Q: What does DFT (r2SCAN) give for layered hexagonal (held flat) ZnO with Ca on 8.33% of the cation sites (clamped to the wurtzite phase's (0001) plane at +2% biaxial strain, one quasi-random Zn44Ca4O48 cell) (remark: not checked against measurements)?
A: The lattice constant a is 3.347 Å and the lattice constant c is 4.733 Å.

Task: estimate the CCSD(T)//ωB97X-D3(BJ) result for gaseous InMe(NEt2) (name: (diethylamido)(methyl)indium) (remark: not checked against measurements).
Answer: vertical ionization energy 7.00 eV, adiabatic ionization energy 5.72 eV, vertical electron affinity 1.15 eV, adiabatic electron affinity 1.67 eV and anion vertical detachment energy 1.94 eV

Task: estimate the DFT (r2SCAN) result for an O atom (bonded to 2 In and 2 Ga; 3.59 Å from the defect) at an O vacancy (charge +2; the missing O was bonded to 2 In and 2 Ga; nearest metals In at 2.1 Å, Ga at 2.2 Å, In at 2.2 Å, Ga at 2.5 Å and Ga at 3.7 Å) in amorphous In-Ga oxide (In:Ga = 2:1) (remark: such values missed their lab check; a learned potential made the glass).
Answer: quadrupole coupling C_Q of ¹⁷O 4.12 MHz and field-gradient asymmetry η 0.77

Q: What does ωB97M-V//ωB97X-D3(BJ) give for the homogeneous gas reaction TaBr$_5$ + GeH$_3$ → TaBr$_4$ + GeH$_3$Br (abstraction route) (remark: this method missed its lab check on transition metals' reaction enthalpies; strong spin-orbit coupling is left out)?
A: The reaction enthalpy at 298 K is -93.0 kJ/mol, the Gibbs energy of reaction at 100 °C and 1 bar is -99.0 kJ/mol, the Gibbs energy of reaction at 200 °C and 1 bar is -100.4 kJ/mol, the Gibbs energy of reaction at 300 °C and 1 bar is -101.6 kJ/mol and the Gibbs energy of reaction at 400 °C and 1 bar is -102.7 kJ/mol.

Q: What does dielectric-dependent range-separated hybrid r2SCAN give for interstitial Co inside the layer in free-standing monolayer InSe?
A: The most stable charge with Fermi level in mid gap is 1 e, the highest stable charge is 1 e and the lowest stable charge is -1 e.

Q: What does PBEsol on HSE06 geometries give for a defect pair of Sc at the Ga position and Li at the Ga position in gallium nitride (GaN) (charge -1, spin 1/2, about C1 symmetry, nucleus: Sc with 4 N at 1.99 to 2.11 Å, part of the defect, 4.65 Å from the atom with the most spin)?
A: The net spin on the atom (in its Voronoi cell) is 0.006 electrons.

Q: What does r2SCAN ΔSCF on HSE06+D3(BJ) geometries give for an added F atom (bonded to 3 Mo at 2.17 to 2.21 Å; 1.9 Å into the monolayer MoS2 from the interface) at an S vacancy with added 2 F (charge +2; 1.2 Å into the monolayer MoS2 from the interface) in a stack of a-SiO$_2$ on monolayer MoS$_2$ (remark: atoms' shifts narrowly missed their lab check; one small model of the interface)?
A: The core-level F 1s binding energy (from the valence band maximum of monolayer MoS2, calibrated to one measured line) is 685.87 eV.

Q: What does DFT (r2SCAN) give for interstitial O near the interface of SiO2 on Si(111) (2.9 Å into the amorphous SiO2 from interface 1, bonded to 1 O + 1 Si at charge 0, bonded to 2 Si at charge -2, Fermi level at the VBM of Si, against O2 molecules) (remark: one site in one model; not checked against measurements)?
A: The formation energy (charge 0) is 1.51 eV and the formation energy (charge -1) is 1.59 eV.

Q: What does ωB97M(2) with measured sublimation enthalpies give for the reaction Cu(P(CH3)3)(acac)(g) + 7/2 O3(g) → Cu(s) + CH3C(O)CHCO(g) + P(CH3)3(g) + CO2(g) + 7/2 O2(g) + 3/2 H2O(g) (acac: acetylacetonate) (remark: the same calculation in ωB97M-V missed its lab check)?
A: The reaction enthalpy at 298 K is -12.33 eV.

Q: What does rev-vdW-DF2 give for the elementary step RuCl₂(CO)₃* → RuCl(CO)₃* + Cl* on NH-covered Ru(0001) with 7.9 preadsorbed NH per nm² (1.02 nm² cell) (remark: the barrier may be too high, as the path starts above the reactants' lowest state; the layer rearranges into a higher form than its reference, and a lower one may exist)?
A: The Ru-Cl distance in the transition state (breaking bond) is 3.23 Å, the magnitude of the transition state's imaginary frequency (rigid slab) is 58 cm-1, the net Bader charge on the adsorbate in the transition state is -1.23 e and the zero-point correction to the forward barrier is -0.01 eV.

Q: What does r2SCAN on HSE06 geometries give for a defect pair of interstitial H and Ti at the Hf position in hafnium oxide (HfO$_2$) [Pca2$_1$, orthorhombic] (charge 0, spin 1/2, about C1 symmetry, nucleus: O with 1 Ti at 2.09 Å and 3 Hf at 2.11 to 2.21 Å, 2.09 Å from the atom with the most spin) (remark: the electron may be partly the host's own)?
A: The quadrupole coupling eQVzz/h of ¹⁷O is -1.38 MHz and the net spin on the atom (in its Voronoi cell) is 0.005 electrons.

Task: estimate the DD-PBE0 on HSE06 geometries result for a defect pair of a vacancy on the Mg sublattice and Ga at the Mg position in magnesium oxide (MgO) (charge +1, spin 1, about C2v symmetry, nucleus: Mg with 6 O at 2.04 to 2.15 Å, 2.15 Å from the atom with the most spin, mean of 4 alike).
Answer: quadrupole coupling eQVzz/h of ²⁵Mg 3.96 MHz and net spin on the atom (in its Voronoi cell) -0.005 electrons

Q: What does LAK on r2SCAN geometries give for an O atom (bonded to 3 Ga at 1.85 to 2.01 Å) in amorphous Ga-Zn oxide (Ga:Zn = 5:1) (defect-free, quenched sample 8) (remark: such values missed their lab check; a learned potential made the glass)?
A: The quadrupole coupling C_Q of ¹⁷O is 5.21 MHz.

Task: estimate the ωB97M-V/C-PCM//B3LYP-D4 result for the aqueous cleavage of the Si-N bond of Si(OSiH3)2(NH2)-NHSiH3 (a cluster model of silicon oxynitride) by HF with HCl (3 further explicit waters, etchant at 1 mol/L, its parts already together, associative path) (remark: this method missed its lab check; the change with temperature is unreliable; probably overstates the barrier, as another protonated group would leave first; another path, with a much lower barrier, may be taken instead; ωB97M-V's Si-N barriers are far below those from measured etch rates).
Answer: log10 of the Eyring rate per bond in s⁻¹ (80 °C, 1 mol/L of preassociated etchant) 8.6

Q: What does LAK on r2SCAN geometries give for an O atom (bonded to 1 Ga and 2 Zn; 2.72 Å from the defect) at interstitial H (charge +1; as a hydroxyl; nearest metals Zn at 2.5 Å, Ga at 2.5 Å, Zn at 2.5 Å, Zn at 2.6 Å and Ga at 2.8 Å) in amorphous oxide of Ga and Zn in the atomic ratio 1:1 (remark: such values missed their lab check; a learned potential made the glass; includes a lasting rearrangement of the glass)?
A: The quadrupole coupling C_Q of ¹⁷O is 5.11 MHz.

Q: What does r2SCAN on HSE06 geometries give for a defect pair of Si at the Al position and Si at the Al position in theta-Al$_2$O$_3$ (charge -1, spin 1/2, on the Al site with 4 O at a mean 1.77 Å and the Al site with 6 O at a mean 1.93 Å, about Cs symmetry, nucleus: Al with 4 O at 1.77 to 1.82 Å, 2.72 Å from the atom with the most spin, mean of 2 alike) (remark: this charge is never the stable one; the isotropic part lacks core polarization)?
A: The isotropic ²⁷Al hyperfine coupling a is 76.7 MHz and the axial ²⁷Al hyperfine coupling b (A∥ = a + 2b) is 11.6 MHz.

Task: estimate the DFT (r2SCAN) result for an O atom (bonded to 2 In and 1 Zn; 2.66 Å from the defect) at an O vacancy holding two H (charge 0; as two H on metals; the missing O was bonded to 3 In; nearest metals In at 2.0 Å, In at 2.3 Å, In at 2.5 Å, Zn at 2.9 Å and In at 3.4 Å) in amorphous In-Zn oxide (In:Zn = 5:1) (remark: such values missed their lab check; a learned potential made the glass).
Answer: quadrupole coupling C_Q of ¹⁷O 4.86 MHz and field-gradient asymmetry η 0.45

Q: What does HSE06 on r2SCAN geometries give for an O atom (bonded to 1 In and 2 Ga; 3.48 Å from the defect) at interstitial H (charge -1; as a hydroxyl; nearest metals Ga at 2.4 Å, Ga at 2.4 Å, Ga at 2.5 Å, Ga at 2.7 Å and In at 2.9 Å) in amorphous oxide of In and Ga in the atomic ratio 1:2 (remark: such values missed their lab check; a learned potential made the glass; metals trap two of the electrons, and in HSE06 such forms are almost never as stable as charge +1; includes a lasting rearrangement of the glass)?
A: The quadrupole coupling C_Q of ¹⁷O is 4.88 MHz.

Q: What does r2SCAN+rVV10 give for OH adsorbate on Cl-modified α-cristobalite SiO$_2$(101) (Cl: 4.9 nm⁻²) (intact molecule, surface coverage 0.61 nm^-2) (remark: at best metastable, as a reacted form is lower in r2SCAN+rVV10)?
A: The deformation energy of the surface is 1.31 eV, the deformation energy of the adsorbate is 0.00 eV, the interaction energy of the deformed adsorbate and surface is -1.75 eV, the nonlocal dispersion term of the adsorption energy is -0.11 eV, the zero-point energy change on adsorption is 0.15 eV and the highest harmonic wavenumber of the adsorbate is 3698 cm-1.

Task: estimate the HSE06-D3(BJ)//r2SCAN+rVV10 result for the reaction N-H* + LaCp3 → N-La(C5H5)2* + CpH (first ligand exchange) on (0001) face of β-Si$_3$N$_4$ bearing 6.0 NH$_2$ and 6.0 NH per 100 Å² (cell area 1.50 nm²) (remark: not checked against measurements).
Answer: adsorption energy before reaction (negative if bound) -1.33 eV, reaction energy (from the separated reactants to the separated products) 0.54 eV, reaction energy (from the separated reactants to the separated products, at the best site found) 0.15 eV, reaction energy (from the separated reactants to the adsorbed products, before desorption) 0.03 eV and desorption energy of the gaseous product 0.51 eV

Q: What does ωB97X-D3(BJ) give for the encounter complex for gas-phase conversion of MoHCl$_3$ and BH$_3$ into MoH$_2$Cl$_2$ and BH$_2$Cl by ligand exchange (on the triplet surface)?
A: The Mo-Cl distance (bond that the reaction breaks) is 2.23 Å, the Mo-Cl Mayer bond order (bond that the reaction breaks) is 1.14, the B-H distance (bond that the reaction breaks) is 1.28 Å, the B-H Mayer bond order (bond that the reaction breaks) is 0.64, the Mo-H distance (bond that the reaction forms) is 1.92 Å and the Mo-H Mayer bond order (bond that the reaction forms) is 0.30.

Task: estimate the DFT (r2SCAN) result for rock salt Al0.75Sc0.25N with C on 2.08% of the anion sites and O on 2.08% of the anion sites (stress-free, one quasi-random Al36Sc12CN46O cell) (remark: not checked against measurements).
Answer: lattice constant a 4.180 Å

Task: estimate the r2SCAN on r2SCAN+rVV10 geometries result for a surface N atom (bonded to 4 Al, and to W of the adsorbate; 0.8 Å below the adsorbate-free surface's top heavy atom) beside reacted W(NtBu)2(NMe2)2 (split into C10H24N3W (on Al and N) and C2H6N (on Al)) on clean (10$\bar{1}$0) surface of AlN (0.59 nm⁻² coverage) (remark: other products may be lower).
Answer: Bader charge of N (ground state) -2.36 e and Bader charge of N (with the core hole, counting its charge) -1.76 e

Task: estimate the DFT (r2SCAN) result for titanium on the silicon sublattice at the Si-core Lomer dislocation in SiC [F$\bar{4}$3m, cubic] (Burgers vector 1/2⟨110⟩, line along ⟨110⟩, glide plane (001), core structure: 5/7 ring, one defect per 12.3 Å of line) (remark: the crystal between the cell's cores is strongly sheared).
Answer: distance from Ti to its nearest atom (at the core, charge 0) 2.02 Å, Löwdin charge of Ti (at the core, charge 0) 1.19 e, distance of its best site from the core's centre (charge 0) 1.9 Å and excess Voronoi volume of its best site in the clean core (charge 0) 14.5 %

Task: estimate the transition-state theory on r2SCAN+rVV10 result for a lone In ad-atom on W(110) (remark: this method missed its lab check on barriers).
Answer: rate per path of hopping in the easiest direction (25 °C) 2e+07 s⁻¹, rate per path of hopping in the easiest direction (100 °C) 2.1e+08 s⁻¹, rate per path of hopping in the easiest direction (250 °C) 3e+09 s⁻¹ and rate per path of hopping in the easiest direction (400 °C) 1.3e+10 s⁻¹

Q: What does DFT (r2SCAN) give for an O atom (neighbours Zn at 1.91 Å (which has 4 O), Zn at 1.92 Å (4 O), Zn at 1.92 Å (4 O), Zn at 2.41 Å (4 O); 2.79 Å from the defect) at interstitial H (charge -1; as H on metal; nearest metals Zn at 1.6 Å, Zn at 1.6 Å, Zn at 2.8 Å, Zn at 2.9 Å and Zn at 3.2 Å) in amorphous Ga-Zn oxide (Ga:Zn = 1:5) (remark: such values missed their lab check; a learned potential made the glass; usually not the lowest form at this charge; includes a lasting rearrangement of the glass)?
A: The quadrupole coupling C_Q of ¹⁷O is 2.23 MHz and the field-gradient asymmetry η is 0.38.

Task: estimate the ωB97M-V/SMD//B3LYP-D4 result for the second activated complex formed as HF acts with H$_3$O⁺ to break the Sn–O bond of SnF$_3$-OSn(OH)$_3$ (a cluster mimicking SnO$_2$) in aqueous solution (3 further explicit waters, etchant at 1 mol/L, its parts already together, a path on which the metal first binds the new group; at this point: Sn-O breaks).
Answer: Sn-O Wiberg bond order (bond to the leaving group) 0.09, intrinsic atomic orbital charge on the central Sn 2.12 e and intrinsic atomic orbital charge on the leaving O -0.90 e

Q: What does RPBE on r2SCAN geometries give for an Si atom occupying an Ti site in amorphous Ru$_{50}$Ti$_{50}$ (site average) (remark: not checked against measurements; a learned potential made the glass; only 1 site gave a value)?
A: The substitution energy (against bulk Si and bulk Ti) is -0.46 eV.

Task: estimate the r2SCAN+rVV10 result for the reaction Si-H + CH3OH → Si-OCH3 + H2 of one molecule with one Si-H bond in hydrogenated amorphous silicon, with 10% H (modelled as H12Si108) (at one 1.5 Å bond picked as typical, with the attacked Si bonded to H at 1.50, Si at 2.38, Si at 2.39 and Si at 2.41 Å, and the leaving H to 1 Si, with the molecule beside it, before it reacts) (remark: a learned potential made the glass).
Answer: distance from the attacked Si to the leaving H 1.50 Å, distance from the attacked Si to the molecule's O 5.46 Å, distance from the molecule's O to the transferred H 0.97 Å and distance from the leaving H to the transferred H 4.17 Å

Q: What does transition-state theory on r2SCAN+rVV10 give for a single H adatom on bare InAs(110) (remark: this method missed its lab check on barriers; the search for paths was incomplete)?
A: The rate per path of hopping in the easiest direction (25 °C) is 0.017 s⁻¹, the rate per path of hopping in the easiest direction (100 °C) is 17 s⁻¹, the rate per path of hopping in the easiest direction (250 °C) is 48000 s⁻¹ and the rate per path of hopping in the easiest direction (400 °C) is 4e+06 s⁻¹.

Q: What does hybrid DFT (HSE06) give for a-In-Si-Zn-O (In:Si:Zn = 3:1:2) containing an H_i defect (realization no. 6 of the 145-atom cell, electron chemical potential at the CBM, atomic reference ½H$_2$) (remark: a learned potential made the glass; not checked against measurements)?
A: The formation energy at the most stable site (charge +1) is -0.86 eV and the formation energy at the most stable site (charge -1, counting only the hydride at -1) is 0.51 eV.

Q: What does LAK on r2SCAN geometries give for a Ga atom (bonded to 4 O; 3.43 Å from the defect) at interstitial H (charge -1; as a hydroxyl; nearest metals Ga at 2.5 Å, In at 2.6 Å, Zn at 2.6 Å, Zn at 3.0 Å and In at 3.1 Å) in amorphous In-Ga-Zn oxide (In:Ga:Zn = 3:2:1) (remark: such values missed their lab check; a learned potential made the glass; it may ionize in a larger cell; metals trap two of the electrons, and in HSE06 such forms are almost never as stable as charge +1; includes a lasting rearrangement of the glass)?
A: The quadrupole coupling C_Q of ⁷¹Ga is -11.2 MHz.